Calculated properties

- Y8FeIn3 in P63mc: DFT (r2SCAN) formation energy -0.37 eV/atom